DFT results

[DFT (PBEsol)] RbCdBiI6 (space group P312): lowest optical phonon at the zone centre (negative if imaginary) = 17.17 cm⁻¹, mean electronic relative permittivity = 4.469, long-wavelength refractive index (mean over directions) = 2.114, birefringence (extraordinary less ordinary index) = -0.299
[DFT-LDA] Ga2Te5 (space group I4/m, #87), [100] axis strained uniaxially by +2.25%: lowest optical phonon at the zone centre (negative if imaginary) = 61.01 cm⁻¹
[DFT (PBEsol)] V3Mo2 (space group R-3m, #166), -2.25% uniaxial deformation along [0001], cell otherwise fixed: lowest optical phonon at the zone centre (negative if imaginary) = 216.2 cm⁻¹
[DFT (PBEsol)] Sr2PtPd3 (space group R-3m, #166), biaxially strained by +1.6% in the (10-10) plane, cell otherwise fixed: lowest optical phonon at the zone centre (negative if imaginary) = 80.47 cm⁻¹
[HSE06 hybrid DFT] Ag2InAlS2Se2 (space group P1): lowest optical phonon at the zone centre (negative if imaginary) = 34.95 cm⁻¹
[r2SCAN meta-GGA] GeSb2Se2Te2 (space group R-3m, #166), under biaxial strain of -1% in the (10-10) plane: lowest optical phonon at the zone centre (negative if imaginary) = -63.73 cm⁻¹
[HSE06 hybrid DFT] Ba2N (space group P4/nmm, #129): lowest optical phonon at the zone centre (negative if imaginary) = 29.64 cm⁻¹
[r2SCAN meta-GGA] CuAl (space group Pm-3m, #221), under biaxial strain of +2.4% in the (001) plane: lowest optical phonon at the zone centre (negative if imaginary) = 256.4 cm⁻¹